Computed values

At the HSE level, NiCu2 in I4/mmm (on the lattice of NiAu2) shows a lowest zone-centre optic mode frequency (negative when imaginary) of 84.43 1/cm.